Simulation summary

1. InAl3P4 (indium aluminum phosphide) (No. 215), F_i center, chemically ordered alloy: DFT-r2SCAN Bader charge of the F atom (defect charge +1) -0.90 e, Bader charge of the F atom (defect charge -1) -0.98 e
2. GaP (gallium phosphide), F_P center: DFT-r2SCAN Bader charge of the F atom (defect charge -2) -0.82 e